tetragonal Mn3Ni (P4/mmm) by DFT (r2SCAN) -> mean Bader charge (Mn) 0.23 e, mean Bader charge (Ni) -0.68 e
tetragonal Zr2TiPt4Sb4 (I-42m) by DFT (r2SCAN) -> mean Bader charge (Zr) 1.75 e, mean Bader charge (Ti) 1.58 e, mean Bader charge (Pt) -1.41 e, mean Bader charge (Sb) 0.14 e
tetragonal Sr2AgBi (P4/mmm) by r2SCAN+rVV10 -> mean Bader charge (Sr) 1.33 e, mean Bader charge (Ag) -1.06 e, mean Bader charge (Bi) -1.61 e
monoclinic Ag3Au8Al2 (P2/m) by DFT (r2SCAN) -> mean Bader charge (Ag) 0.21 e, mean Bader charge (Au) -0.60 e, mean Bader charge (Al) 2.08 e
trigonal Cs3Cd2PaO6 (P-3m1) by DFT (r2SCAN) -> mean Bader charge (Cs) 0.84 e, mean Bader charge (Cd) 1.09 e, mean Bader charge (Pa) 2.95 e, mean Bader charge (O) -1.27 e
trigonal ScPd2Ga2Sn (P-3m1) by DFT (r2SCAN) -> mean Bader charge (Sc) 1.51 e, mean Bader charge (Pd) -0.92 e, mean Bader charge (Ga) 0.07 e, mean Bader charge (Sn) 0.18 e
orthorhombic Ba2MgAlSi2 (Ibam) by DFT (r2SCAN) -> mean Bader charge (Ba) 1.01 e, mean Bader charge (Mg) 1.50 e, mean Bader charge (Al) 1.39 e, mean Bader charge (Si) -2.46 e
orthorhombic CrPd5Cu2 (Pbam) by DFT (r2SCAN) -> mean Bader charge (Cr) 1.01 e, mean Bader charge (Pd) -0.29 e, mean Bader charge (Cu) 0.22 e
trigonal KLiPdF6 (P312) by DFT (r2SCAN) -> mean Bader charge (K) 0.93 e, mean Bader charge (Li) 0.92 e, mean Bader charge (Pd) 1.89 e, mean Bader charge (F) -0.62 e
orthorhombic BeSiN2 (Pna21) by DFT (r2SCAN) -> mean Bader charge (Be) 1.73 e, mean Bader charge (Si) 3.18 e, mean Bader charge (N) -2.45 e
rhombohedral YTiP2 (R-3m) by DFT (r2SCAN) -> mean Bader charge (Y) 1.76 e, mean Bader charge (Ti) 1.59 e, mean Bader charge (P) -1.67 e
tetragonal Ra2Cu3O4Cl2 (I4/mmm) by r2SCAN+U -> mean Bader charge (Ra) 1.64 e, mean Bader charge (Cu) 1.10 e, mean Bader charge (O) -1.23 e, mean Bader charge (Cl) -0.84 e
orthorhombic Ca3MgPd3 (Cmcm) by DFT (r2SCAN) -> mean Bader charge (Ca) 1.33 e, mean Bader charge (Mg) 1.29 e, mean Bader charge (Pd) -1.76 e
Cs2SrCdSb2 (Pmc21) by r2SCAN+rVV10 -> mean Bader charge (Cs) 0.64 e, mean Bader charge (Sr) 1.41 e, mean Bader charge (Cd) 0.15 e, mean Bader charge (Sb) -1.42 e
orthorhombic Mg2Ag5Zn (Pbam) by DFT (r2SCAN) -> mean Bader charge (Mg) 1.57 e, mean Bader charge (Ag) -0.63 e, mean Bader charge (Zn) -0.02 e
monoclinic Rb2Mo(O2)4 (P21/c) by DFT (r2SCAN) -> mean Bader charge (Rb) 0.91 e, mean Bader charge (Mo) 2.74 e, mean Bader charge (O) -0.57 e
Sc7Ni3 (P63mc) by DFT (r2SCAN) -> mean Bader charge (Sc) 1.11 e, mean Bader charge (Ni) -2.58 e
monoclinic Na3Sr2RuO6 (C2/m) by DFT (r2SCAN) -> mean Bader charge (Na) 0.86 e, mean Bader charge (Sr) 1.55 e, mean Bader charge (Ru) 2.04 e, mean Bader charge (O) -1.29 e
triclinic C12H18N8O6 (P-1) by r2SCAN+rVV10 -> mean Bader charge (C) 0.53 e, mean Bader charge (H) 0.18 e, mean Bader charge (O) -0.58 e, mean Bader charge (N) -0.77 e
orthorhombic WMoNiRu (Pmmm) by DFT (r2SCAN) -> mean Bader charge (W) 0.53 e, mean Bader charge (Mo) 0.53 e, mean Bader charge (Ni) -0.42 e, mean Bader charge (Ru) -0.64 e
La2Ga3Al3 (Pm) by DFT (r2SCAN) -> mean Bader charge (La) 1.33 e, mean Bader charge (Ga) -0.92 e, mean Bader charge (Al) 0.03 e
monoclinic Sr2FeIrO6 (P21/c) by r2SCAN+U -> mean Bader charge (Sr) 1.64 e, mean Bader charge (Fe) 1.91 e, mean Bader charge (Ir) 2.04 e, mean Bader charge (O) -1.20 e
Y2CoPdO6 (P21/c) by r2SCAN+U -> mean Bader charge (Y) 2.25 e, mean Bader charge (Co) 1.43 e, mean Bader charge (Pd) 1.40 e, mean Bader charge (O) -1.22 e
monoclinic KErP2S7 (P21/c) by DFT (r2SCAN) -> mean Bader charge (K) 0.86 e, mean Bader charge (Er) 2.00 e, mean Bader charge (P) 1.65 e, mean Bader charge (S) -0.88 e
cubic La12MgCo6 (Im-3) by DFT (r2SCAN) -> mean Bader charge (La) 0.79 e, mean Bader charge (Mg) -0.92 e, mean Bader charge (Co) -1.32 e
Na2SrMnV2O8 (P21/c) by r2SCAN+U -> mean Bader charge (Na) 0.89 e, mean Bader charge (Sr) 1.67 e, mean Bader charge (Mn) 1.61 e, mean Bader charge (V) 2.24 e, mean Bader charge (O) -1.19 e
orthorhombic BaCu4As2 (Cmmm) by DFT (r2SCAN) -> mean Bader charge (Ba) 1.34 e, mean Bader charge (Cu) 0.09 e, mean Bader charge (As) -0.84 e
tetragonal Hf2TiZnN (P4/mmm) by DFT (r2SCAN) -> mean Bader charge (Hf) 1.23 e, mean Bader charge (Ti) 1.06 e, mean Bader charge (Zn) -1.38 e, mean Bader charge (N) -2.15 e
monoclinic Sc8CoZn2 (C2/m) by DFT (r2SCAN) -> mean Bader charge (Sc) 1.14 e, mean Bader charge (Co) -3.64 e, mean Bader charge (Zn) -2.74 e
orthorhombic Ba2InSn3 (Fmmm) by DFT (r2SCAN) -> mean Bader charge (Ba) 1.25 e, mean Bader charge (In) -0.36 e, mean Bader charge (Sn) -0.71 e
orthorhombic Y5Ag2In4 (Pbam) by DFT (r2SCAN) -> mean Bader charge (Y) 1.51 e, mean Bader charge (Ag) -1.43 e, mean Bader charge (In) -1.17 e
Ba2Zn2GeSi (P4mm) by DFT (r2SCAN) -> mean Bader charge (Ba) 1.14 e, mean Bader charge (Zn) 0.05 e, mean Bader charge (Ge) -1.21 e, mean Bader charge (Si) -1.18 e